BaTiO$_{3}$ in the perovskite structure with 3 La and 3 Al substituting for Ba and Ti, respectively, per 8 f.u., one quasi-random cell, stress-free by LDA (remark: not checked against measurements) => ΔE vs. 0.625 BaTiO$_{3}$ (perovskite) + 0.375 LaAlO$_{3}$ (perovskite) 132.8 meV per formula unit